{"compound": "the gas-phase dissociative ionization e⁻ + AlH(NHMe) → AlH + NHMe⁺ (rearranged) + 2 e⁻", "method": "ωB97M-V//ωB97X-D3(BJ)", "remark": "not checked against measurements", "thermochemical threshold energy at 0 K [eV]": 8.53}